Simulation summary

Calculations on Y3ScAl4Ge4 in Cm, No. 8 with r²SCAN yield an average distance from Sc to its 9 nearest neighbors of 3.004 Å and an average distance from Y to its 9 nearest neighbors of 3.058 Å.